Calculated properties

r2SCAN+rVV10 run on orthorhombic Sn₂TlTe₃ [Immm] finished: magnetization M = 0.00 Bohr magnetons per atom
hybrid DFT (HSE06) run on tetragonal MgCu₂SiSe₄ [I4̄2m] finished: magnetization M = 0.00 Bohr magnetons per atom
r2SCAN+rVV10 run on orthorhombic Rb₂GeP₂ [Ibam] finished: magnetization M = 0.00 Bohr magnetons per atom
DFT (r2SCAN) run on orthorhombic CoMnAs [Pnma] finished: magnetization M = 1.03 Bohr magnetons per atom